amorphous oxide with a metal composition of In:Ga:Zn = 3:1:2, 9 non-hydroxyl O atoms (those within 4 Å of the defect) at interstitial H (charge -1; as a hydroxyl; nearest metals Zn at 2.4 Å, Zn at 2.4 Å, Zn at 2.6 Å, In at 2.6 Å and In at 2.7 Å)
functional: r²SCAN
remark: not checked against measurements; a learned potential made the glass; it may ionize in a larger cell; metals trap two of the electrons, and in HSE06 such forms are almost never as stable as charge +1; without the cell's charged background, about 0.2 eV higher per unit of positive charge
mean O 1s binding energy shift in the initial-state approximation, relative to the same atoms without the defect: 0.00 eV

amorphous oxide with a metal composition of In:Ga:Zn = 3:1:1, 11 O atoms (those within 4 Å of the defect) at an O vacancy (charge +2; the missing O was bonded to 4 In; nearest metals In at 2.4 Å, Ga at 2.4 Å, In at 2.6 Å, In at 2.7 Å and In at 2.7 Å)
functional: r²SCAN
remark: not checked against measurements; a learned potential made the glass; the structure isn't a minimum in HSE06; without the cell's charged background, about 0.2 eV higher per unit of positive charge
mean O 1s binding energy shift in the initial-state approximation, relative to the same atoms without the defect: 0.34 eV

amorphous oxide with a metal composition of In:Ga:Zn = 3:2:1, 12 non-hydroxyl O atoms (those within 4 Å of the defect) at interstitial H (charge +1; as a hydroxyl; nearest metals In at 2.6 Å, Ga at 2.6 Å, In at 2.8 Å, In at 3.1 Å and In at 3.1 Å)
functional: r²SCAN
remark: not checked against measurements; a learned potential made the glass; includes a lasting rearrangement of the glass; without the cell's charged background, about 0.2 eV higher per unit of positive charge
mean O 1s binding energy shift in the initial-state approximation, relative to the same atoms without the defect: -0.10 eV

amorphous oxide with a metal composition of In:Ga:Zn = 1:3:6, 11 non-hydroxyl O atoms (those within 4 Å of the defect) at interstitial H (charge -1; as a hydroxyl; nearest metals Zn at 2.4 Å, Zn at 2.5 Å, Ga at 2.8 Å, Ga at 2.9 Å and Zn at 2.9 Å)
functional: r²SCAN
remark: not checked against measurements; a learned potential made the glass; it may ionize in a larger cell; metals trap two of the electrons, and in HSE06 such forms are almost never as stable as charge +1; without the cell's charged background, about 0.2 eV higher per unit of positive charge
mean O 1s binding energy shift in the initial-state approximation, relative to the same atoms without the defect: -0.04 eV

Hf$_{0.5}$Zr$_{0.5}$O$_2$ (orthorhombic, (100) orientation) on Al$_2$O$_3$ (amorphous), model's 4 O atoms bonded to two Al and one Zr in the amorphous Al2O3 in a stack
functional: PBEsol on HSE06 geometries
remark: atoms' shifts narrowly missed their lab check; one small model of the interface; the alloy is an ordered stand-in; includes this model's interface dipole
mean initial-state O 1s binding-energy shift (relative to the mean line inside the orthorhombic Hf0.5Zr0.5O2): -0.55 eV
lowest initial-state O 1s binding-energy shift (relative to the mean line inside the orthorhombic Hf0.5Zr0.5O2): -0.89 eV
highest initial-state O 1s binding-energy shift (relative to the mean line inside the orthorhombic Hf0.5Zr0.5O2): -0.16 eV

a-GaZnO (Ga:Zn = 2:1), 12 non-hydroxyl O atoms (those within 4 Å of the defect) at interstitial H (charge +1; as a hydroxyl; nearest metals Ga at 2.4 Å, Zn at 2.5 Å, Zn at 2.5 Å, Ga at 2.7 Å and Ga at 2.8 Å)
functional: r²SCAN
remark: not checked against measurements; a learned potential made the glass; without the cell's charged background, about 0.2 eV higher per unit of positive charge
mean O 1s binding energy shift in the initial-state approximation, relative to the same atoms without the defect: 0.15 eV

amorphous oxide with a metal composition of In:Ga:Zn = 1:1:2, 11 O atoms (those within 4 Å of the defect) at interstitial H (charge -1; as H on metal; nearest metals Zn at 1.7 Å, In at 1.9 Å, Zn at 2.7 Å, Ga at 2.9 Å and Zn at 3.4 Å)
functional: r²SCAN
remark: not checked against measurements; a learned potential made the glass; usually not the lowest form at this charge; includes a lasting rearrangement of the glass; without the cell's charged background, about 0.2 eV higher per unit of positive charge
mean O 1s binding energy shift in the initial-state approximation, relative to the same atoms without the defect: -0.02 eV

amorphous oxide with a metal composition of In:Ga:Zn = 2:1:1, 12 O atoms (those within 4 Å of the defect) at an O vacancy (charge +2; the missing O was bonded to 1 In, 1 Ga and 2 Zn; nearest metals Zn at 1.9 Å, In at 2.4 Å, Zn at 2.8 Å, Ga at 2.8 Å and Ga at 3.6 Å)
functional: r²SCAN
remark: not checked against measurements; a learned potential made the glass; includes a lasting rearrangement of the glass; without the cell's charged background, about 0.2 eV higher per unit of positive charge
mean O 1s binding energy shift in the initial-state approximation, relative to the same atoms without the defect: 0.17 eV

metal-insulator-metal stack (amorphous Al$_2$O$_3$, TiN(001) electrodes), model's 2 O atoms bonded to two Al in the amorphous Al2O3 in a stack
functional: PBEsol on r2SCAN geometries
remark: atoms' shifts narrowly missed their lab check; one small model of the interface; the stack has a lower, rebuilt form; the shift's zero is unsure by a few tenths of an eV
mean initial-state ΔE$_B$(O 1s) relative to the mean E$_B$ at 3–5.5 Å from the metal in amorphous Al$_2$O$_3$: -0.85 eV
lowest O 1s binding energy shift without final-state screening, with zero at the mean line in amorphous Al$_2$O$_3$ at a distance of 3 to 5.5 Å from the metal: -0.97 eV
maximum initial-state O 1s core-level shift relative to the mean line in amorphous Al$_2$O$_3$ 3 to 5.5 Å from the metal: -0.73 eV

amorphous InGaZnO$_4$ cooled from the melt at 3 K/ps, 12 O atoms (those within 4 Å of the defect) at interstitial H (charge -1; as H on metal; nearest metals In at 1.9 Å, Zn at 1.9 Å, Zn at 2.5 Å, In at 3.2 Å and In at 3.3 Å)
functional: r²SCAN
remark: not checked against measurements; a learned potential made the glass; usually not the lowest form at this charge; includes a lasting rearrangement of the glass; without the cell's charged background, about 0.2 eV higher per unit of positive charge
mean O 1s binding energy shift in the initial-state approximation, relative to the same atoms without the defect: 0.01 eV

Hf$_{0.5}$Zr$_{0.5}$O$_2$ (orthorhombic, (100) orientation) on SiO$_2$ (amorphous), model's 2 O atoms bonded to one Si and one Zr in the amorphous SiO2 in a stack
functional: PBEsol on HSE06 geometries
remark: atoms' shifts narrowly missed their lab check; one small model of the interface; the alloy is an ordered stand-in; includes this model's interface dipole
mean initial-state O 1s binding-energy shift (relative to the mean line inside the orthorhombic Hf0.5Zr0.5O2): -0.60 eV
lowest initial-state O 1s binding-energy shift (relative to the mean line inside the orthorhombic Hf0.5Zr0.5O2): -1.04 eV
highest initial-state O 1s binding-energy shift (relative to the mean line inside the orthorhombic Hf0.5Zr0.5O2): -0.17 eV

amorphous oxide with a metal composition of In:Ga:Zn = 4:1:1, 102 O atoms, quenched, defect-free, sample ID 2
functional: r²SCAN
remark: not checked against measurements; a learned potential made the glass
initial-state ΔBE(O 1s), avg. of the 15 atoms bonded to 3 In + 1 Zn vs. avg. of all O: 0.07 eV
mean initial-state 1s binding energy of the 21 O atoms bound to 4 In minus that of all O atoms: 0.07 eV
initial-state ΔBE(O 1s), avg. of the 5 atoms bonded to 1 In + 2 Ga vs. avg. of all O: 0.13 eV
avg. O 1s ΔBE vs. overall mean (initial state, 4 sites bonded to 1 In + 1 Ga + 1 Zn): 0.00 eV

a-Al$_2$O$_3$/a-InGa$_3$Zn$_2$O$_8$ stack, model's 5 O atoms bonded to two Zn, one Ga and one In in the amorphous InGa3Zn2O8 in a stack
functional: PBEsol on HSE06 geometries
remark: atoms' shifts narrowly missed their lab check; one small model of the interface
mean initial-state O 1s BE shift vs. the mean line inside the a-InGa$_3$Zn$_2$O$_8$: 0.16 eV
min ΔE$_B$(O 1s, initial state) relative to the amorphous InGa$_3$Zn$_2$O$_8$ interior mean: -0.12 eV
max initial-state ΔE$_B$(O 1s) relative to the average E$_B$ inside the amorphous InGa$_3$Zn$_2$O$_8$: 0.69 eV

amorphous oxide with a metal composition of In:Ga:Zn = 1:3:2, 13 non-hydroxyl O atoms (those within 4 Å of the defect) at interstitial H (charge +1; as a hydroxyl; nearest metals Zn at 2.2 Å, Zn at 2.4 Å, Ga at 2.4 Å, Zn at 2.5 Å and Zn at 2.5 Å)
functional: r²SCAN
remark: not checked against measurements; a learned potential made the glass; without the cell's charged background, about 0.2 eV higher per unit of positive charge
mean O 1s binding energy shift in the initial-state approximation, relative to the same atoms without the defect: 0.12 eV

amorphous In-Ga-Zn oxide (In:Ga:Zn = 4:2:3), 11 O atoms (those within 4 Å of the defect) at interstitial H (charge -1; as H on metal; nearest metals In at 1.8 Å, In at 2.1 Å, Zn at 2.5 Å, Ga at 2.5 Å and Zn at 3.2 Å)
functional: r²SCAN
remark: not checked against measurements; a learned potential made the glass; usually not the lowest form at this charge; without the cell's charged background, about 0.2 eV higher per unit of positive charge
mean O 1s binding energy shift in the initial-state approximation, relative to the same atoms without the defect: -0.11 eV

amorphous oxide with a metal composition of In:Ga:Zn = 10:1:1, 12 O atoms (those within 4 Å of the defect) at interstitial H (charge -1; as H on metal; nearest metals In at 1.7 Å, In at 2.2 Å, Zn at 2.3 Å, Zn at 3.4 Å and In at 3.5 Å)
functional: r²SCAN
remark: not checked against measurements; a learned potential made the glass; usually not the lowest form at this charge; includes a lasting rearrangement of the glass; without the cell's charged background, about 0.2 eV higher per unit of positive charge
mean O 1s binding energy shift in the initial-state approximation, relative to the same atoms without the defect: 0.06 eV